Crystal & Space group & System & Method & Remark & Result \\
\hline
K2PbO2 & P-1 & F substituting for O (site 1 of 4), 1 in 16 & DFT-r2SCAN & doubtful: the result may have an error that comes from the set-up or the analysis & maximum local spin moment 0.079 Bohr magnetons \\
Ga6PAs4Sb & Pmm2 & Si substituting for As (site 3 of 4), 1 in 8 & DFT-HSE06 & doubtful: it includes the strain energy of another functional's geometry & substitution energy 1.88 eV \\
Rb$_{2}$NbO$_{3}$F & I4mm & - & DFT-HSE06 & - & average volume per atom 16.7 Å^3/atom \\
Sc$_{6}$AsS$_{5}$ & C2/m & (010)-oriented surface, 11.0 Å film & DFT-HSE06 & - & N(E) within ~0.2 eV of E$_{F}$ 0.346 states/eV per atom \\